DFT results

Cs$_{3}$CeNp$_{3}$S$_{8}$ (R$\bar{3}$m) was studied in HSE06, where its calculated gap of one spin equals 3.44 eV.
Cu$_{2}$GaBS$_{4}$ (I$\bar{4}$) was studied in r2SCAN, where its electrons per atom (filled shells, Cu 3d) equals 9.8, its band centre from the valence band top (filled shells, Cu 3d) equals -1.90 eV, its electrons per atom (filled shells, Ga 4s) equals 1.0, its band centre from the valence band top (filled shells, Ga 4s) equals -8.67 eV, its electrons per atom (filled shells, Ga 4p) equals 1.7 and its electrons per atom (filled shells, B 2p) equals 2.3.
Within r2SCAN+rVV10, Rb4Ce3ThS8 (R-3m) is found to have an energy of formation of -2.08 eV/atom.
Within r2SCAN+rVV10, AuSbS$_{3}$ (P2$_{1}$/c) is found to have an electron density of states mass of 0.80 m_e, an effective density of conduction states at 300 K of 1.8e+19 per cm³, a distance to the next conduction band of 0.18 eV, a hole mass of 1.9 m_e, a hole density of states mass of 3.4 m_e and an effective density of valence states at 300 K of 1.6e+20 per cm³.